Computed values

Q: What does HSE06-D3(BJ) on r²SCAN+rVV10 geometries give for a bilayer of α-In2Se3-type In2S3 (fourfold side down) on α-In2Se3-type In2S3 (fourfold side up) midway between AcBbA BcCaB and AcBbA CaAbC stacking (under a vertical pressure of 4 GPa, sites lettered from the bottom, anions in capitals) (remark: not checked against measurements; a layer's own planes slip at some shifts, so it may keep its form only by symmetry; sensitive to the layer spacing, which this method didn't relax)?
A: The energy (enthalpy) relative to AcBbA BcCaB stacking is 70.23 meV per unit cell.